orthorhombic Ag$_3$La$_2$Ni (space group Pmm2) by r2SCAN+rVV10 → volume 23.0 Å³ per atom
tetragonal Cr$_8$GaIn (space group P4/m), under +4.5% shear between [110] and [001] by r2SCAN → magnetic moment 0.00 μ_B/atom
trigonal AsCCr$_4$Zn$_2$ (space group P-3m1) by HISS (remark: doubtful) → volume 15.5 Å³ per atom
tetragonal Cd$_4$Fe$_5$Mn (space group P4/mmm), fixed MnFe$_5$Ga$_4$ cell by HSE06 → calculated bandgap energy 0.00 eV